Within ωB97X-D3(BJ), the gas-phase silylation CoCl2 + Si2H6 → Co(SiH3)Cl + SiH3Cl is found to have a new Co–Si bond length in the first product of 2.40 Å, a Mayer bond order of the new Co-Si bond in the first product of 0.96, a Hirshfeld atomic charge of cobalt in product 1 of 0.44 e, a distance between the newly bonded Si and Cl atoms in the second product of 2.05 Å, a Mayer bond order of the new Si-Cl bond in the second product of 1.13 and a Hirshfeld charge on Si in the second product of 0.34 e.